| Crystal | System | Theory | Remark | Quadrupole coupling C_Q of ¹¹⁵In [MHz] |
|---|---|---|---|---|
| non-crystalline InGaZnO₄ | In atom (bonded to 5 O; 3.24 Å from the defect) at an O vacancy holding one H (charge +1; as H on metal; the missing O was bonded to 2 Ga and 1 Zn; nearest metals Ga at 1.8 Å, Zn at 2.0 Å, Ga at 2.8 Å, In at 2.9 Å and In at 3.4 Å) | HSE06 on r²SCAN geometries | such values missed their lab check, which had only other elements; a learned potential made the glass; includes a lasting rearrangement of the glass; the sign means little, as η is near 1 | 243 |